According to TASK, BaScAgS2Se (Cmcm) has a me* of 1.16 m_e. At the BLYP level, BaZn2MgSi2O8 (P-3) shows a me* of 0.39 m_e.